GGA-PBEsol predicts that cubic SRO [Pm-3m, #221] has a density of states within about 0.2 eV of the Fermi level of 0.593 states/eV per atom, a spin polarisation near the Fermi level of 8.35 %, a largest spin moment on one atom of 0.983 μB and an energy relative to the Pnma structure of 20.78 meV/atom. Experiment gives SrRuO3 (perovskite, Pnma) an ordered moment of 1.4 μB (for Ru, neutron diffraction).
GGA-PBE predicts that NiPt2Fe [Pmmm, #47] (+1.2% uniaxial strain along [001]) has a density of states within about 0.2 eV of the Fermi level of 1.010 states/eV per atom, a mean Fermi velocity of 3.210 10⁵ m/s, a spin polarisation near the Fermi level of -43.62 % and a largest spin moment on one atom of 3.064 μB.
PBE+D4 predicts that Al3Mg [Cmmm, #65] (-1.5% biaxial strain in the (001) plane) has a density of states within about 0.2 eV of the Fermi level of 0.349 states/eV per atom and a mean in-plane stress, positive in tension of -2.220 GPa.
GGA-PBE gives Pb3Si5 [Pmm2, #25] (+1% uniaxial strain along [100]) a density of states within about 0.2 eV of the Fermi level of 0.221 states/eV per atom.
GGA-PBEsol predicts that RuZrPb2O6 [P4mm, #99] (at 7.5 GPa) has a density of states within about 0.2 eV of the Fermi level of 0.424 states/eV per atom and a spin polarisation near the Fermi level of 7.76 %.
GGA-PBEsol predicts that tetragonal NbSrO3 (at 2.5 GPa) has a density of states within about 0.2 eV of the Fermi level of 0.243 states/eV per atom.
GGA-PBE gives rock-salt ZrN [Fm-3m] (at 4 GPa) a density of states within about 0.2 eV of the Fermi level of 0.323 states/eV per atom and a mean Fermi velocity of 10.42 10⁵ m/s.
GGA-PBE predicts that AlCuTi2 [Cmmm, #65] has a density of states within about 0.2 eV of the Fermi level of 1.048 states/eV per atom and a mean Fermi velocity of 2.982 10⁵ m/s.
GGA-PBE predicts that NiFe5 [Cmmm, #65] (-1.5% biaxial strain in the (001) plane) has a density of states within about 0.2 eV of the Fermi level of 0.877 states/eV per atom, a spin polarisation near the Fermi level of -49.66 %, a largest spin moment on one atom of 2.602 μB, an energy relative to the unstrained cell of 6.076 meV/atom and a mean in-plane stress, positive in tension of -5.300 GPa.
GGA-PBE predicts that Co7Fe [P4/mmm, #123] (+1.12% shear strain between [110] and [001]) has a density of states within about 0.2 eV of the Fermi level of 1.078 states/eV per atom, a spin polarisation near the Fermi level of -70.33 %, a largest spin moment on one atom of 2.551 μB, an energy relative to the unstrained cell of 0.547 meV/atom and a shear stress of 1.419 GPa.
revPBE gives AlB2-type titanium diboride [P6/mmm, #191] a density of states within about 0.2 eV of the Fermi level of 0.125 states/eV per atom.
PBE+D4 gives AuSrSi3 [I4mm, #107] (+2.25% biaxial strain in the (001) plane) a density of states within about 0.2 eV of the Fermi level of 0.303 states/eV per atom and a mean in-plane stress, positive in tension of 2.996 GPa.
GGA-PBEsol predicts that γ-titanium monohydride [P42/mmc, #131] has a density of states within about 0.2 eV of the Fermi level of 0.562 states/eV per atom and a mean Fermi velocity of 2.550 10⁵ m/s.
LDA gives GaGe2SbTe5 [P3m1] a density of states within about 0.2 eV of the Fermi level of 0.278 states/eV per atom.
RPBE predicts that RuTiSr2O6 [P4/mmm, #123] has a density of states within about 0.2 eV of the Fermi level of 0.360 states/eV per atom.
GGA-PBEsol predicts that Sn4CuP3 [P-6m2, #187] (at 1 GPa) has a density of states within about 0.2 eV of the Fermi level of 0.464 states/eV per atom.